Simulation summary

Q: What does PBEsol give for interstitial N at the Σ5 (310)[001] symmetric tilt grain boundary in fcc Cu (one N atom per 0.20 nm² of boundary, pulled along its normal at 0 K with the lateral lattice held, 40-site bicrystal 3.6 Å across at its narrowest with boundaries 12 Å apart, strain counted from the clean bicrystal's length, tension positive) (remark: not fully relaxed)?
A: The axial stress at an applied strain of 18% is 9.7 GPa.